DFT results

alpha-quartz SiO2, nearest-neighbor B_Si–N_O pair, charge 0, spin 1, about C1 symmetry, nucleus: Si with 3 O at 1.59 to 1.60 Å and 1 N at 1.78 Å, 1.78 Å from the atom with the most spin by DFT-HSE06 (remark: the ground state is unsure; HSE06, which gave the structure, may spread the hole too far) -> atomic spin population (Voronoi partitioning) 0.013 electrons, l = 0 projected spin population in the atom's PAW sphere -0.006 electrons, spin-up minus spin-down p occupation in the atom's PAW sphere -0.010 electrons, d-orbital spin population in the atom's PAW sphere 0.008 electrons
Si, nearest-neighbor B_Si–N_Si pair, charge -1, spin 1/2, about C3v symmetry, nucleus: Si with 4 Si at 2.36 Å, 5.59 Å from the atom with the most spin, mean of 3 alike by PBEsol on HSE06 geometries (remark: sensitive to the k-mesh) -> atomic spin population (Voronoi partitioning) 0.013 electrons
4H-SiC in P63mc, O on C's site next to interstitial H, 4H polytype, charge 0, spin 1/2, on the quasi-cubic site of C, about C1 symmetry, nucleus: C with 4 Si at 1.88 to 1.89 Å, 4.66 Å from the atom with the most spin by PBEsol on HSE06 geometries (remark: this charge is never the stable one) -> atomic spin population (Voronoi partitioning) 0.015 electrons
monoclinic HfO2 in P2_1/c, point defect In_Hf, charge 0, spin 1/2, about C1 symmetry, nucleus: Hf with 7 O at 2.03 to 2.27 Å, 4.68 Å from the atom with the most spin by DD-PBE0 on HSE06 geometries (remark: a lower, rearranged state exists) -> atomic spin population (Voronoi partitioning) 0.002 electrons
beta-Si3N4, nearest-neighbor C_N–V_N pair, charge +1, spin 1/2, on the N site with 3 Si at a mean 1.74 Å and the N site with 3 Si at a mean 1.74 Å, about C1 symmetry, nucleus: Si with 4 N at 1.72 to 1.75 Å, 4.47 Å from the atom with the most spin by PBEsol on HSE06 geometries (remark: this charge is never the stable one) -> atomic spin population (Voronoi partitioning) 0.003 electrons